First-principles data

crystal; space group; theory; calculated minimum direct band gap [eV]; measured
chalcopyrite ZnGeP2; I-42d; HSE06; 2.04; smallest direct gap 2.34 eV (300 K, reflectance spectra)
Sr2LaH7; Immm; HSE06; 2.97; -